First-principles data

Formula; Symmetry; System; Functional; Remark; Result
TiVMoCo; P4mm, no. 99; (110)-oriented surface, 10.6 Å film; r2SCAN; -; E_vac − EF 4.40 eV
CdHgS2; R3m, no. 160; (11-20)-oriented surface, 8.3 Å film; r2SCAN; -; valence band maximum below the vacuum level 6.03 eV
BaAgBi; P4/nmm, no. 129; (100)-oriented surface, 12.4 Å film; HSE06; -; valence band maximum below the vacuum level 3.32 eV
NaTlO2; I4_1/amd, no. 141; (001)-oriented surface, 9.4 Å film; PBEsol; doubtful; E_vac − EF 5.29 eV
La2Pd3Zn4Al; P-4m2, no. 115; neutral antisite La on the Pd sublattice (8-fold site), 30-atom cell; HSE06; -; electronic density of states near the Fermi level (within about 0.4 eV) 0.475 states/eV per atom
CsBr2; C2/m, no. 12; -; HSE06; -; ΔHf -1.37 eV atom⁻¹
Mg2CdHg5S8; I-42m, no. 121; -; LAK; -; hole effective mass (harmonic mean over directions) 0.333 m_0
MgCd6Te7; Cm, no. 8; Cd-site Ga (site 3 of 3), 1 in 12; MACE-MPA-0 (machine-learned potential); -; substitution energy 0.79 eV
delafossite silver aluminium oxide; R-3m, no. 166; Ag-site Ta, 1 in 7; MS0; doubtful: differences from other cells or methods may come from unequal k-meshes, smearings or other settings; largest local magnetic moment (spin contribution) 0.986 μB
NiHgF6; R-3; neutral Ni vacancy, 32-atom cell; r²SCAN-L; -; "calculated widest gap in the density of states around EF 0.519 eV; calculated energy gap between occupied and unoccupied states 0.000 eV"
magnesium hafnate (MgHfO3); R-3, no. 148; neutral Hf interstitial, 40-atom cell; r²SCAN+D3(BJ); -; net spin magnetisation per cell 2 μB
Hf3ZrS2Se6; P1, no. 1; neutral Se monovacancy (site 4 of 4), 36-atom cell, from the pure elements; HSE06+D3(BJ); doubtful: it includes the strain energy of another functional's geometry; defect formation enthalpy ΔHf 4.02 eV